- wurtzite AlN, boron substitutional on aluminum neighboring a carbon substitutional on nitrogen, charge 0, spin 1/2, about C1 symmetry, nucleus: Al with 3 N at 1.87 to 1.88 Å and 1 C at 2.10 Å, 2.1 Å from the atom with the most spin: PBEsol on HSE06 geometries ²⁷Al CQ 9.41 MHz, net unpaired spin inside the atomic Voronoi polyhedron 0.078 electrons
- θ-Al2O3 (C2/m), F on O's site next to F on O's site, charge -1, spin 1/2, on the O site with 3 Al at a mean 1.83 Å and the O site with 3 Al at a mean 1.79 Å, about C1 symmetry, nucleus: Al with 3 O at 1.79 to 1.85 Å and 1 Al at 2.46 Å, 2.46 Å from the atom with the most spin: PBEsol on HSE06 geometries ²⁷Al CQ 12.4 MHz, net unpaired spin inside the atomic Voronoi polyhedron 0.162 electrons